Simulation summary

| Crystal | Symmetry | Case | Theory | Result |
|---|---|---|---|---|
| Ru3Rh2Co7 | P3m1 | - | DFT-PBEsol | compression modulus 259 GPa |
| Ni₂MgCa₂ | Immm, no. 71 | (100) surface plane, 8.3 Å thick film | DFT-PBEsol | electronic density of states near the Fermi level (within about 0.2 eV) 0.617 states/eV per atom |